formula & space group & method & remark & energy of mixing from SnGeSeTe and SnPbSeTe in the P21/m structure [meV/atom] \\
\hline
Sn$_2$PbGeSe$_2$Te$_2$ & Pm & rVV10 & doubtful: the cell and its end members may not have kept one structure & 19.14 \\